Calculated properties

1. Sc3IrGa3Si2 (space group P-62m, hexagonal): r2SCAN permittivity at 633 nm (ε1) 13, permittivity at 633 nm (ε2) 20
2. ScNb2B4 (space group Immm): r2SCAN electrons per atom (filled shells, Sc 3d) 1.9, band centre from the Fermi level (filled shells, Sc 3d) -2.82 eV, electrons per atom (filled shells, Nb 4d) 4.0, band centre from the Fermi level (filled shells, Nb 4d) -2.66 eV, electrons per atom (filled shells, B 2p) 2.5, band centre from the Fermi level (filled shells, B 2p) -3.89 eV